First-principles data

## Co-Ag-Al compound Co2AgAl [P-6m2], (11-20) surface, 6.7 Å thick layer
DFT-HSE06 results
E_vac − E_F: 4.20 eV

## Y-Co-Ag compound Y4CoAg [C2/c], (100) surface, 4.1 Å thick layer
DFT-PBEsol results
E_vac − E_F: 2.88 eV

## zirconium nickel boride (ZrNi5B2) [Immm], (100) surface, 5.1 Å thick layer
DFT (LDA) results
E_vac − E_F: 4.49 eV

## RhZn2Ga [P63/mmc], (0001) surface, 4.0 Å film
optB88-vdW results
E_vac − E_F: 4.39 eV